First-principles data

r²SCAN+rVV10 gives a cerium-on-bismuth substitution in α-bismuth selenide a distance from the Ce atom to its nearest neighbour, Se (charge +1) of 2.86 Å, a displacement of the Ce atom from the lattice site (charge +1) of 0.10 Å, a distance from the Ce atom to its nearest neighbour, Se (charge 0) of 2.91 Å and a displacement of the Ce atom from the lattice site (charge 0) of 0.06 Å.